Calculated properties

Co3Fe in I4/mmm was studied in r2SCAN, where its width of the energy range where the principal components of Re ε differ in sign equals 0.00 eV and its mean ε2 over 800–2500 nm (interband only, no Drude term) equals 28.
Within r²SCAN+rVV10, ordered SnSe0.5S1.5 in R-3m is found to have a n(Sn 5s) per atom summed over filled states of 1.2, a Sn 5s-band center vs. VBM (occupied states) of -7.52 eV, a n(Sn 5p) per atom summed over filled states of 2.0, a n(Se 4p) per atom summed over filled states of 4.4, a Se 4p-band center vs. VBM (occupied states) of -1.75 eV and a n(S 3p) per atom summed over filled states of 4.6.
Within r2SCAN, CsRbPd2O4 in Amm2 is found to have a mean Bader effective charge QB of Cs of 0.86 e, a mean Bader effective charge QB of Rb of 0.88 e, a mean Bader effective charge QB of Pd of 1.01 e and a mean Bader effective charge QB of O of -0.94 e.
Cr5Te4Se4 in C2/m was studied in r2SCAN, where its magnetic moment on the tellurium atom equals -0.22 μ_B.